Computed values

CaGa$_4$O$_7$ in C2/c, #15, +0.8% strain applied along the [100] axis / r²SCAN / mean electron mass 0.37 m_e